Calculated properties

1. Zr2Ti2VN5 [Imm2, #44]: PET-OMat-S (machine-learned potential) (remark: without LO-TO splitting) maximum zone-center phonon frequency (no LO-TO splitting) 564 cm^-1